{"compound": "Sn3Si11", "space_group": "I-4m2", "method": "PBEsol", "density of states N(E) averaged over approximately EF ± 0.4 eV [states/eV per atom]": 0.073, "G_Hill [GPa]": 46.87, "Young's modulus E in the Hill approximation [GPa]": 117.1, "C11 [GPa]": 140.8, "C12 [GPa]": 40.07, "C13 [GPa]": 53.50}
{"compound": "Si5C", "space_group": "P-6m2", "system": "uniaxially strained by -1% along [1-100]", "method": "HSEsol", "density of states N(E) averaged over approximately EF ± 0.4 eV [states/eV per atom]": 0.075, "elastic strain energy [meV/atom]": 0.988, "uniaxial stress (tension positive) [GPa]": -1.826}
{"compound": "GdCoSi3", "space_group": "Fmm2", "method": "HSE06", "density of states N(E) averaged over approximately EF ± 0.4 eV [states/eV per atom]": 0.235, "spin polarization near the Fermi level [%]": 2.79, "largest on-site spin moment [μ_B]": 7.071}
{"compound": "La3Y3InGa2Ge3", "space_group": "C2", "system": "-3% biaxial strain in the (001) plane", "method": "HSE06", "density of states N(E) averaged over approximately EF ± 0.4 eV [states/eV per atom]": 0.541, "elastic strain energy [meV/atom]": 23.91, "⟨σ∥⟩ (tension positive) [GPa]": -5.172}